Q: What does r2SCAN give for Cu8Ni4Y (No. 139)?
A: The bulk resistivity times mean free path along the axis where the product is largest is 14.3 ×10⁻¹⁶ Ω m².

Task: estimate the r2SCAN result for Y2Ru (I4/mcm).
Answer: bulk resistivity times mean free path along the axis where the product is largest 21.1 ×10⁻¹⁶ Ω m²

Task: estimate the r2SCAN result for HfPt2Y2 (No. 127).
Answer: bulk resistivity times mean free path along the axis where the product is largest 18.3 ×10⁻¹⁶ Ω m²

Q: What does r2SCAN give for Ag9BiIn2 (No. 123)?
A: The bulk resistivity times mean free path along the axis where the product is largest is 16.0 ×10⁻¹⁶ Ω m².